Simulation summary

Calculations on a threefold-coordinated N with a dangling bond (bonded to two Ga and one Al) near SiO2/Al0.25Ga0.75N interfaces on polar Al0.25Ga0.75N faces (0.8 Å into the Al0.25Ga0.75N from interface 2, the N face, (000-1), of Al0.25Ga0.75N against SiO2, total charge +1, reaction: N-H + H on an anion → bare N + H2) with HISS (remark: one path at one site in one model; not checked against measurements) yield an energy of the initial state relative to the neutral dangling bond alone, H2 in the gas and a hole at the valence edge of Al0.25Ga0.75N of -5.72 eV.
Calculations on the fluorine-germanium pair (F_O–Ge_Si) in low quartz (SiO2) (charge 0, spin 1/2, about C1 symmetry, nucleus: Ge with 3 O at 1.75 to 1.77 Å, part of the defect and with the most spin) with PBEsol on HSE06 geometries yield a quadrupole coupling eQVzz/h of ⁷³Ge of -6.11 MHz and a net spin on the atom (in its Voronoi cell) of 0.498 electrons.
Calculations on GaN (wurtzite), La content 8.33% of cation sites ((0001) film, biaxial strain ε = +3%, one Ga44La4N48 quasirandom cell, no domain walls) with GGA-PBEsol (remark: not checked against measurements) yield an elastic constant C11 of 247 GPa, an elastic constant C12 of 86 GPa, an elastic constant C13 of 86 GPa, an elastic constant C33 of 279 GPa and an elastic constant C44 of 81 GPa.
Calculations on the elementary step SiH3CH3* + * → SiH2CH3* + H* on TaSi2(10-12) with Si termination with rev-vdW-DF2 (remark: a reactant or product has no intact minimum) yield a Si-H distance in the transition state (breaking bond) of 2.06 Å, a magnitude of the transition state's imaginary frequency (rigid slab) of 487 cm-1 and a net Bader charge on the adsorbate in the transition state of -0.57 e.
Calculations on an O vacancy holding two H in amorphous Ga2O3 (mean over sites) with DD-PBE0 + transition-state theory with r²SCAN prefactors (remark: a learned potential made the glass; not checked against measurements) yield a log10 of the lowest-barrier hop's rate per second (charge 0, from two H on metals to H2, at 100 °C) of -6.3, a log10 of the lowest-barrier hop's rate per second (charge 0, from two H on metals to H2, at 250 °C) of -0.8 and a log10 of the lowest-barrier hop's rate per second (charge 0, from two H on metals to H2, at 400 °C) of 2.3.
With DD-PBE0 on HSE06 geometries, we obtain for the vacancy-hydrogen pair (V_Si–H_i) in diamond cubic Si [No. 227] (charge 0, spin 1/2, about Cs symmetry, nucleus: Si with 3 Si at 2.34 Å, with the most spin) (remark: the isotropic part lacks core polarization) an isotropic ²⁹Si hyperfine coupling a of -258 MHz and an axial ²⁹Si hyperfine coupling b (A∥ = a + 2b) of -54.2 MHz.
With rev-vdW-DF2, we obtain for CH3CC adsorbed on δ-Ni2Si(100) (b < a < c setting) with Ni termination a shortest bond from adsorbate C to surface Ni of 1.84 Å, a longest C-C bond length within the adsorbate of 1.47 Å and a C-H bond length within the adsorbate of 1.10 Å.
With r²SCAN, we obtain for an In atom (bonded to 6 O; 3.77 Å from the defect) at an O vacancy holding one H (charge -1; as H on metal; the missing O was bonded to 2 In, 1 Ga and 1 Zn; nearest metals Zn at 1.8 Å, In at 1.8 Å, Zn at 2.5 Å, In at 2.7 Å and In at 3.5 Å) in amorphous In-Ga-Zn oxide (In:Ga:Zn = 4:1:1) (remark: not checked against measurements; a learned potential made the glass; it may ionize in a larger cell; metals trap two of the electrons, and in HSE06 such forms are almost never as stable as charge +1; without the cell's charged background, about 0.2 eV higher per unit of positive charge; with the core hole its sign may differ) an initial-state In 1s binding-energy shift (relative to its element's mean in the defect-free film) of -0.09 eV and an initial-state In 1s binding-energy shift (relative to the same atom without the defect) of 0.06 eV.
With B2GP-PLYP-D3(BJ)//ωB97X-D3(BJ), we obtain for the gas-phase dissociative electron attachment e⁻ + MoCpF → MoF⁻ + Cp (remark: not checked against measurements; a ground state's spin is unsure) a thermochemical threshold energy at 0 K of 3.49 eV.
Calculations on the ligand transfer F* + SiCl4 → Cl* + SiFCl3, which hands Cl to a top Hf atom (originally bonded to 5 F and 3 O; already with 2 Cl in place of as many F; already 2.8 Å from its original site) on fluorinated monoclinic HfO2(-111), with 18.3 F per nm² (1.31 nm² cell) with transition-state theory on r²SCAN+rVV10 (remark: this method missed its lab check on barriers; a higher saddle may lie on the way; the barrier may be largely the molecule's release from another site; the starting surface has a lower form; the surface is metastable, as it has a lower form) yield a log10 of the rate of crossing the barrier in s⁻¹ (from the gas at 1 Torr, per free site, 150 °C) of -5.9, a log10 of the rate of crossing the barrier in s⁻¹ (from the gas at 1 Torr, per free site, 250 °C) of -4.7, a log10 of the rate of crossing the barrier in s⁻¹ (from the gas at 1 Torr, per free site, 350 °C) of -3.8, a log10 of the rate constant of crossing the barrier in s⁻¹ (from the adsorbed state, 150 °C) of -1.3, a log10 of the rate constant of crossing the barrier in s⁻¹ (from the adsorbed state, 250 °C) of 1.2 and a log10 of the rate constant of crossing the barrier in s⁻¹ (from the adsorbed state, 350 °C) of 2.9.
With ωB97M-V//ωB97X-D3(BJ), we obtain for the gas-phase dissociation CF2CFCF2⁺ → CF2=C=CF2⁺ + F (parent molecule: pentafluoroallyl radical) (remark: not checked against measurements) a dissociation energy at 0 K of 5.08 eV.
Calculations on the lutetium cobalt carbide LuCoC2 [No. 38] (crystal structure from r²SCAN, cell edges a, b, c in order of increasing length) with HSE06 + Boltzmann transport with a constant relaxation time (remark: the same calculation in r2SCAN missed its lab check on Hall coefficients for a constant mean free path; a component's sign depends on the scattering that is assumed; so anisotropic that a polycrystal's value can lie far from the mean) yield an ordinary weak-field Hall coefficient at 295 K (negative if electron-like) (field along a) of 8.62 ×10⁻¹⁰ m³/C, an ordinary weak-field Hall coefficient at 295 K (negative if electron-like) (field along b) of 2.94 ×10⁻¹⁰ m³/C, an ordinary weak-field Hall coefficient at 295 K (negative if electron-like) (field along c) of -10.1 ×10⁻¹⁰ m³/C and an ordinary weak-field Hall coefficient at 295 K (negative if electron-like) (averaged over directions) of 0.494 ×10⁻¹⁰ m³/C.